crystal, space group, case, method, ΔH relative to Amm2 [meV atom⁻¹]
Hf2 K1 La1 O6, Amm2, "8 GPa, relaxed from monoclinic Cm", PBEsol, 0.000